Calculated properties

4-layer GaS slab stacked AbbA BccB AbbA BaaB from bottom to top, sites lettered from the bottom, anions in capitals by r²SCAN+rVV10 (remark: not checked against measurements) -> share of the conduction band minimum on layer 1 from the bottom 3 %, share of the conduction band minimum on layer 2 from the bottom 30 %, share of the conduction band minimum on layer 3 from the bottom 47 %, share of the conduction band minimum on layer 4 from the bottom 20 %